First-principles data

crystal	system	theory	remark	length of the shortest hafnium–oxygen bond [Å]	Hf-O bond length (max) [Å]	length of the shortest hafnium–fluorine bond [Å]	Hf-F bond length (max) [Å]
HfO2(-111) (monoclinic, fluorinated, F coverage 18.3 nm⁻²)	surface Hf atom (bonded to 3 O and 4 F; 2.2 Å below the surface's top heavy atom; one of 3 alike)	r²SCAN+rVV10	the surface is metastable, as it has a lower form	1.96	2.22	2.00	2.33